Computed values

Task: estimate the PBEsol result for Ag7P (Fm-3m).
Answer: E_form 0.10 eV per atom